Simulation summary

LaAuS in R3̄m, No. 166 by r²SCAN+rVV10 → mean atomic volume 25.6 Å³/atom